the gas-phase ion-pair formation e⁻ + Mo(O)HCl → Mo(O)H⁺ + Cl⁻ + e⁻ was studied in B2GP-PLYP-D3(BJ)//ωB97X-D3(BJ) (remark: not checked against measurements), where its thermochemical threshold at 0 K equals 9.00 eV.
e + TiCl₂(NH₃) → Cl + TiCl(NH₃)+ + 2e (dissociative ionization, gas phase) was studied in ωB97M-V//ωB97X-D3(BJ) (remark: not checked against measurements), where its thermochemical threshold at 0 K equals 10.98 eV.
Within PBE0-D3(BJ)//ωB97X-D3(BJ), the gas-phase dissociative electron attachment e⁻ + MeNHNH2 → CH3NNH2 + H⁻ (parent molecule: methylhydrazine) (remark: not checked against measurements) is found to have a thermochemical threshold at 0 K of 2.55 eV.
Within PBE0-D3(BJ)//ωB97X-D3(BJ), the gas-phase reaction e + GeCl₂Br → GeClBr + Cl⁺ + 2e (remark: not checked against measurements) is found to have a thermochemical threshold at 0 K of 15.05 eV.
Within ωB97M-V//ωB97X-D3(BJ), the gas-phase dissociative ionization e⁻ + CoH(chd) → Co(chd)⁺ + H + 2 e⁻ (chd: 1,3-cyclohexadiene) (remark: not checked against measurements) is found to have a thermochemical threshold at 0 K of 8.78 eV.
Within r²SCAN-D4//ωB97X-D3(BJ), the gas-phase reaction e + ReOCl → ReO + Cl⁺ + 2e (remark: not checked against measurements; a ground state's spin is unsure; lacks the spin-orbit correction) is found to have a thermochemical threshold at 0 K of 17.88 eV.
the gas-phase dissociative electron attachment e⁻ + HfF2(NH2) → HfF2 + NH2⁻ was studied in ωB97M-V//ωB97X-D3(BJ) (remark: not checked against measurements; the spin-orbit correction may lower a closed shell slightly too much), where its thermochemical threshold at 0 K equals 3.64 eV.
the gas-phase dissociative ionization e⁻ + acnac → CH3C(O)CHC(CH3)N⁺ (rearranged) + CH3 + 2 e⁻ (parent molecule: the neutral radical of the 4-methylamino-3-penten-2-onato ligand) was studied in CCSD(T)//ωB97X-D3(BJ) (remark: not checked against measurements), where its thermochemical threshold at 0 K equals 8.90 eV.
the gas-phase dissociative electron attachment e⁻ + Mo(O)MeCl → MoOCl⁻ + CH3 was studied in B2GP-PLYP-D3(BJ)//ωB97X-D3(BJ) (remark: not checked against measurements; a ground state's spin is unsure), where its thermochemical threshold at 0 K equals 1.35 eV.
Within PBE0-D3(BJ)//ωB97X-D3(BJ), ZrCl₃⁻ formation through loss of neutral O₂CH in DEA to gaseous ZrCl₃(O₂CH) (remark: not checked against measurements; a ground state's spin is unsure) is found to have a thermochemical threshold at 0 K of 3.78 eV.
the electron-induced dipolar dissociation of gaseous PFCl into F⁻ and PCl⁺ was studied in PBE0-D3(BJ)//ωB97X-D3(BJ) (remark: not checked against measurements), where its thermochemical threshold at 0 K equals 10.80 eV.
the gas-phase ion-pair formation e⁻ + ReO(OH) → ReO⁺ + OH⁻ + e⁻ was studied in CCSD(T)//ωB97X-D3(BJ) (remark: not checked against measurements; some of this molecule's thresholds have a large triples correction; a ground state's spin is unsure), where its thermochemical threshold at 0 K equals 11.65 eV.
the process HBr(g) + e⁻ → Br⁺(g) + H(g) + 2e⁻ was studied in CCSD(T)//ωB97X-D3(BJ) (remark: not checked against measurements), where its thermochemical threshold at 0 K equals 15.34 eV.
Within PBE0-D3(BJ)//ωB97X-D3(BJ), the electron-induced heterolytic cleavage ScH₂(NH₂) → ScH(NH₂)⁺ + H⁻ with isomerization of the cation in the gas phase (remark: not checked against measurements; a ground state's spin is unsure) is found to have a thermochemical threshold at 0 K of 8.65 eV.
the gas-phase dissociative ionization e⁻ + HfCpH2 → HfH2⁺ + Cp + 2 e⁻ was studied in r²SCAN-D4//ωB97X-D3(BJ) (remark: not checked against measurements), where its thermochemical threshold at 0 K equals 11.79 eV.
the gas-phase dissociative ionization e⁻ + AlCl2(SMe) → AlCl2 + SMe⁺ + 2 e⁻ was studied in CCSD(T)//ωB97X-D3(BJ) (remark: not checked against measurements), where its thermochemical threshold at 0 K equals 13.03 eV.
the gas-phase dissociative ionization e⁻ + Hf(vinyl)(OMe)3 → Hf(vinyl)(OMe)2⁺ + OCH3 + 2 e⁻ was studied in PBE0-D3(BJ)//ωB97X-D3(BJ) (remark: not checked against measurements), where its thermochemical threshold at 0 K equals 10.80 eV.
the gas-phase ion-pair formation e⁻ + ZnCl2(OH2) → ZnCl2⁻ + H2O⁺ + e⁻ was studied in r²SCAN-D4//ωB97X-D3(BJ) (remark: not checked against measurements), where its thermochemical threshold at 0 K equals 11.73 eV.
Within B2GP-PLYP-D3(BJ)//ωB97X-D3(BJ), the gas-phase dissociative ionization e⁻ + MoCp2(OH) → MoCp(OH) + Cp⁺ + 2 e⁻ (remark: not checked against measurements) is found to have a thermochemical threshold at 0 K of 11.59 eV.
Within r²SCAN-D4//ωB97X-D3(BJ), the gas-phase ion-pair formation e⁻ + Ta(NtBu)(NEt2)2 → Ta(NEt2)2⁺ (rearranged) + NtBu⁻ + e⁻ (remark: not checked against measurements; a ground state's spin is unsure) is found to have a thermochemical threshold at 0 K of 10.99 eV.
the gas-phase dissociative electron attachment e⁻ + Ta(NtBu)H → TaH + NtBu⁻ was studied in B2GP-PLYP-D3(BJ)//ωB97X-D3(BJ) (remark: not checked against measurements; a ground state's spin is unsure; lacks the spin-orbit correction), where its thermochemical threshold at 0 K equals 6.23 eV.
the gas-phase ion-pair formation e⁻ + As(SH)3 → As(SH)2⁺ + SH⁻ + e⁻ was studied in B2GP-PLYP-D3(BJ)//ωB97X-D3(BJ) (remark: not checked against measurements), where its thermochemical threshold at 0 K equals 7.61 eV.
the gas-phase ion-pair formation e⁻ + WO2Me2 → W(O)Me2⁺ + O⁻ + e⁻ was studied in ωB97M-V//ωB97X-D3(BJ) (remark: not checked against measurements), where its thermochemical threshold at 0 K equals 13.48 eV.
the gas-phase dissociative ionization e⁻ + WO2H → W(O)H + O⁺ + 2 e⁻ was studied in r²SCAN-D4//ωB97X-D3(BJ) (remark: not checked against measurements), where its thermochemical threshold at 0 K equals 21.26 eV.
the reaction CHF=CH(g) + e⁻ → C₂H₂(g) + F⁻(g) (parent molecule: 2-fluorovinyl radical) was studied in B2GP-PLYP-D3(BJ)//ωB97X-D3(BJ) (remark: not checked against measurements), where its thermochemical threshold at 0 K equals -1.50 eV.
Within CCSD(T)//ωB97X-D3(BJ), the gas-phase dissociative electron attachment e⁻ + W(CO)(PH3) → W(PH3)⁻ (rearranged) + CO (remark: not checked against measurements) is found to have a thermochemical threshold at 0 K of -0.56 eV.
Within PBE0-D3(BJ)//ωB97X-D3(BJ), electron-impact cracking of RuCl₃(NH₂) gas to RuCl₃⁺ + NH₂ + 2e⁻ (remark: not checked against measurements) is found to have a thermochemical threshold at 0 K of 11.88 eV.
Within B2GP-PLYP-D3(BJ)//ωB97X-D3(BJ), the gas-phase dissociative ionization e⁻ + GeMe(OMe)3 → Ge(OMe)3 + CH3⁺ + 2 e⁻ (remark: not checked against measurements) is found to have a thermochemical threshold at 0 K of 13.19 eV.
Within B2GP-PLYP-D3(BJ)//ωB97X-D3(BJ), the gas-phase dissociative electron attachment e⁻ + SiEt4 → SiEt3 + C2H5⁻ (remark: not checked against measurements) is found to have a thermochemical threshold at 0 K of 4.02 eV.
the electron-induced dipolar dissociation of gaseous FeS₂ into S⁻ and FeS⁺ was studied in CCSD(T)//ωB97X-D3(BJ) (remark: not checked against measurements; a ground state's spin is unsure), where its thermochemical threshold at 0 K equals 8.71 eV.
Within B2GP-PLYP-D3(BJ)//ωB97X-D3(BJ), the gas-phase dissociative ionization e⁻ + AlCl2(StBu) → AlCl(StBu) + Cl⁺ + 2 e⁻ (remark: not checked against measurements) is found to have a thermochemical threshold at 0 K of 17.82 eV.
the gas-phase dissociative ionization e⁻ + ZrS2 → ZrS⁺ + S + 2 e⁻ was studied in B2GP-PLYP-D3(BJ)//ωB97X-D3(BJ) (remark: not checked against measurements), where its thermochemical threshold at 0 K equals 12.02 eV.